Simulation summary

We ran GGA-PBEsol on the Hf-Zn-Ga compound Hf2Zn2Ga (space group Cmmm, no. 65) (remark: without LO-TO splitting) and found that its highest-frequency Γ mode without LO–TO splitting is 261 cm⁻¹.